NbC in F4̄3m was studied in GGA-PBEsol, where its density of states within about 0.2 eV of the Fermi level equals 0.495 states/eV per atom and its mean Fermi velocity equals 5.382 10⁵ m/s. LiAgFeTe₂ in C2/m (under an applied pressure of 1.5 GPa) was studied in LDA (remark: not the ground state), where its density of states within about 0.2 eV of the Fermi level equals 1.036 states/eV per atom, its spin polarisation near the Fermi level equals -71.37 % and its largest spin moment on one atom equals 2.696 μB. Within LAK, WVN₂ in P6₃/mmc is found to have a density of states within about 0.2 eV of the Fermi level of 0.251 states/eV per atom. Within r²SCAN, IrAl₂ in P4/mmm is found to have a density of states within about 0.2 eV of the Fermi level of 0.265 states/eV per atom and a mean Fermi velocity of 9.860 10⁵ m/s. Within GGA-PBE, AuCu2AsSe4 in P-42m (on the lattice of AuCu2AsS4) is found to have a density of states within about 0.2 eV of the Fermi level of 0.350 states/eV per atom. rock-salt HfN was studied in optB88-vdW, where its density of states within about 0.2 eV of the Fermi level equals 0.309 states/eV per atom and its mean Fermi velocity equals 10.85 10⁵ m/s. Zr₂Al in I4/mcm was studied in GGA-PBEsol, where its density of states within about 0.2 eV of the Fermi level equals 1.089 states/eV per atom. Within WC, Bi in Im-3m is found to have a density of states within about 0.2 eV of the Fermi level of 0.643 states/eV per atom and a mean Fermi velocity of 13.71 10⁵ m/s. Within MS2, MgAgP₂ in P6̄m2 (under an applied pressure of 6 GPa) is found to have a density of states within about 0.2 eV of the Fermi level of 0.348 states/eV per atom and a mean Fermi velocity of 8.175 10⁵ m/s. CuSbF₄ in Cmmm (under an applied pressure of 8 GPa) was studied in SCAN (remark: doubtful), where its density of states within about 0.2 eV of the Fermi level equals 0.498 states/eV per atom. Within GGA-PBEsol, Cu2NiSn in Pmmn (+1.5% biaxial strain in the (001) plane) is found to have a density of states within about 0.2 eV of the Fermi level of 0.429 states/eV per atom, an energy relative to the unstrained cell of 3.881 meV/atom and a mean in-plane stress, positive in tension of 3.018 GPa. Within PBE+D3, Sn₃Si₂C₃ in Pm (constrained to the Ge₃Si₂C₃ lattice) is found to have a density of states within about 0.2 eV of the Fermi level of 0.083 states/eV per atom. Within rVV10, HfAg in P4/nmm is found to have a density of states within about 0.2 eV of the Fermi level of 0.556 states/eV per atom and a mean Fermi velocity of 4.719 10⁵ m/s. Ta₄CBr in P4mm was studied in vdW-DF-cx, where its density of states within about 0.2 eV of the Fermi level equals 0.748 states/eV per atom. Within SCAN, PdNi in P-6m2 (+2.25% biaxial strain in the (10-10) plane) (remark: doubtful: the cells may be in different spin or electronic states, so their differences needn't come from the stated change) is found to have a density of states within about 0.2 eV of the Fermi level of 1.548 states/eV per atom, a mean Fermi velocity of 2.617 10⁵ m/s, a spin polarisation near the Fermi level of -81.38 % and a largest spin moment on one atom of 0.939 μB. VNi₂ in I4/mmm was studied in WC, where its density of states within about 0.2 eV of the Fermi level equals 0.759 states/eV per atom and its mean Fermi velocity equals 2.354 10⁵ m/s.